We ran r2SCAN meta-GGA on Ni3Al2 in Fdd2 and found that its atomic volume is 11.5 Å³/atom.

We ran TM on a Zn dopant on an In site in wolframite-type InVO4 (sublattice concentration 1/4) (remark: doubtful: it includes the strain energy of another functional's geometry) and found that its substitution energy E_sub is 2.45 eV.